First-principles data

PBE run on M-YTaO4 (C2/c) finished: shortest distance from Ta to another atom = 1.873 Å